## La3UO6Cl3 (space group No. 176)
r2SCAN results
electrons per atom (filled shells, U 5f): 2.4
band centre from the valence band top (filled shells, U 5f): -2.22 eV
electrons per atom (filled shells, O 2p): 4.6
band centre from the valence band top (filled shells, O 2p): -2.45 eV
electrons per atom (filled shells, Cl 3p): 5.4
band centre from the valence band top (filled shells, Cl 3p): -2.24 eV

## Hf (space group Cmcm)
r2SCAN results
shear modulus: 56.5 GPa
Young's modulus: 144 GPa
Poisson ratio: 0.28
density: 13.4 g/cm³
hydrostatic bulk modulus: 108 GPa
universal anisotropy index: 0.56
measured: Hf (P63/mmc): Young's modulus 137.29 GPa (298 K); Hf (hcp, P63/mmc): shear modulus 56 GPa, Poisson's ratio 0.26 (298 K), density 13.1 g/cm³ (293 K), bulk modulus 109 GPa (polycrystal, 298 K)

## Sb3AsS6 (space group Pmc21), 121Sb Mössbauer spectrum
r²SCAN+rVV10 results
mean isomer shift against InSb: -6.13 mm/s

## NbRu3P2 (space group Pmc21)
r2SCAN results
states at the Fermi level: 0.60 per eV per atom

## Ti3Cu2Au2 (space group I4/mmm)
r2SCAN results
volume: 15.2 Å³ per atom

## L12 ScIr3
r2SCAN results
colour CIELAB (L*): 86
colour CIELAB (a*): -7
colour CIELAB (b*): 12
colour CIELAB (C*): 14

## Zr3Rh4Al8 (space group Fm-3m)
r2SCAN results
nearest neighbours (Rh–Al): 2.53 Å
nearest neighbours (Zr–Rh): 2.58 Å

## Na4Sn3F10 (space group C2/c), 119Sn Mössbauer spectrum
r2SCAN results
mean isomer shift against CaSnO3 or SnO2: 3.01 mm/s

## Sr2CuUS5 (space group No. 36)
r2SCAN results
energy of formation: -1.79 eV per atom

## ordered SrTe0.75Se0.25 (space group No. 13)
r²SCAN+rVV10 results
electron density of states mass: 0.89 m_e
effective density of conduction states at 300 K: 2.1e+19 per cm³
distance to the next conduction band: 0.00 eV
hole mass: 0.72 m_e
hole density of states mass: 0.86 m_e
effective density of valence states at 300 K: 2e+19 per cm³

## BaSb2B2O7 (space group No. 155)
HSE06 results
calculated band gap: 3.59 eV

## Pt7InAs2 (space group No. 139)
r2SCAN results
energy of formation: -0.32 eV per atom